First-principles data

| Crystal | Space group | System | Theory | Remark | Result |
|---|---|---|---|---|---|
| sapphire (Al2O3) | - | sodium interstitial (Na(i)), at the global minimum of its migration energy profile | HSE06 hybrid DFT | not checked against measurements | ΔV_rel (q = +1, EF = EV) 10.0 Å3; charge-state +1 relaxation volume, Fermi level pinned to the conduction band edge 18.2 Å3 |
| gaseous SiH2Et | - | name: ethyldihydridosilicon | B2GP-PLYP-D3(BJ)//ωB97X-D3(BJ) | - | adiabatic electron affinity 1.08 eV |
| the aqueous cleavage of the Si-O bond of Si(OH)3-OTi(OH)3 (a cluster model of a silicate of Ti) by OH⁻ | - | 3 further explicit waters, etchant at 1 mol/L, associative path | ωB97M-V/SMD//B3LYP-D4 | this method missed its lab check; includes the metal's uptake of water; the metal may hold too few waters; forms with a further bridge, which can be much lower, were left out | electronic energy change on forming the reactant complex from the isolated reactants -145.4 kJ mol⁻¹; electronic energy change from the isolated reactants to the first TS (silicon–oxygen bond formation and 2 hydrogen transfers) -59.1 kJ mol⁻¹; ΔE_elec of the intermediate (adduct) vs. separated reactants -96.5 kJ mol⁻¹; TS2 electronic energy (Si-O bond breaks, vs. free reactants) -82.0 kJ mol⁻¹; electronic energy of the product complex relative to the isolated reactants -122.2 kJ mol⁻¹ |
| TiO2 in the rutile structure | - | P21/c phase in a (101) film epitaxially constrained to the IrO2 lattice, referred to ideal rutile axes | DFT-LDA | the same calculation in r2SCAN+rVV10 missed its lab check; r2SCAN+rVV10 missed a lab check of how strain shifts anatase's soft mode; undoped rutile TiO2 comes out much too soft | ω_soft (E ∥ a) 126 1/cm; b-axis soft-mode frequency 155 1/cm; soft-mode frequency along the c axis 126 1/cm; a-axis soft-mode contribution normalized to the a-axis ionic dielectric constant 0.88; soft-mode fraction of the ionic dielectric tensor component ε_ion,bb 0.95; relative contribution of the soft mode to the lattice dielectric constant along c 0.15 |
| freestanding (001)-oriented HfO2 thin film 3 cation layers thick, cut from the ferroelectric orthorhombic Pca2_1 phase | - | polarized along c, with F⁻ adsorbates on the positive surface and fluorine substituted for oxygen on the negative, each at a coverage of 1 per 26 Å² | r2SCAN+rVV10 | not checked against measurements; the k-mesh can miss a band edge | bulk-referenced electron affinity (positive polarization face) 1.90 eV; electron affinity from the bulk CBM at the negative polar surface 3.27 eV |
| a single Cu adatom at an A step (with a square microfacet) of Pt(111) | - | - | transition-state theory on r2SCAN+rVV10 with PBEsol's prefactor | this method missed its lab check on barriers; the slab's magnetism may be an artefact; the prefactor is assumed, and may be tenfold off | exchange rate per path for step descent at 25 °C 130 s⁻¹; exchange rate per path for step descent at 100 °C 15000 s⁻¹; exchange rate per path for step descent at 250 °C 3.4e+06 s⁻¹; exchange rate per path for step descent at 400 °C 6.9e+07 s⁻¹ |
| cyclo[CH(O)CHCHCHCHCH](ad) → C6H6(ad) + O(ad) on ruthenium (0001) | - | - | RPBE//rev-vdW-DF2 | not checked against measurements | reaction energy for separately adsorbed reactants and products -1.23 eV |
| Rh_1 on W(110) | - | - | transition-state theory on r2SCAN+rVV10 | this method missed its lab check on barriers | surface-diffusion hop rate per path, lowest-barrier direction, 25 °C 0.17 s⁻¹; surface-diffusion hop rate per path, lowest-barrier direction, 100 °C 68 s⁻¹; surface-diffusion hop rate per path, lowest-barrier direction, 250 °C 63000 s⁻¹; surface-diffusion hop rate per path, lowest-barrier direction, 400 °C 2.8e+06 s⁻¹ |
| wurtzite AlN | P6_3mc | germanium interstitial (Ge(i)), at the global minimum of its migration energy profile | HSE06 hybrid DFT | a rival form or path lies close; not checked against measurements | V_rel (q = 0) 23.2 Å3 |
| the gas-phase dissociative electron attachment e⁻ + BMe2(NH2) → BMe2⁻ + NH2 | - | - | B2GP-PLYP-D3(BJ)//ωB97X-D3(BJ) | not checked against measurements | thermochemical onset at 0 K 5.80 eV |
| the reaction Ti(N(CH3)2)(NH3)* → Ti(N(CH3)2)* + NH3* on N/Ti-terminated TiN(100) | - | - | rev-vdW-DF2 | - | length of the breaking Ti-N bond in the transition state 3.09 Å; transition-state imaginary-mode wavenumber with immobile slab atoms, sign dropped 26 1/cm; net adsorbate charge at the transition state from Bader analysis 0.44 e; zero-point energy contribution to the forward activation barrier -0.01 eV |
| polar orthorhombic (Pca21) ZrO2 with Sn on 3.12% of the cation sites and uncompensated vacancies on 3.12% of the O sites | - | stress-free, one quasi-random Zr31SnO62 cell | DFT-LDA | not checked against measurements | mean static relative permittivity at constant strain 26.5; ε∞ (mean) 5.97; ε11^S (static, a = long axis) 23.0; static dielectric tensor component ε22 at constant strain 28.3; clamped static relative permittivity along the polar axis c 28.1 |